First-principles data

## W4C3Si5 [Cm, monoclinic]
DFT (PBE) results
average of the 10 shortest interatomic distances from the C site: 2.510 Å